Calculated properties

compound & case & method & remark & energy change from the stoichiometric interface (relative to H2 at 0 K, uncorrected) [eV per H added] \\
\hline
a shorted capacitor of polar (Pca21) HfO2 (001) between Mo(110) electrodes & 8 cation planes thick, bcc Mo strained to fit the film, abrupt single-domain model, polarization counted from cubic fluorite, with 1/2 H added for each outermost cation at its top interface, polarized away from the top interface & LDA on r²SCAN+rVV10 geometries & not checked against measurements; includes any change in the interface's reconstruction & -0.62 \\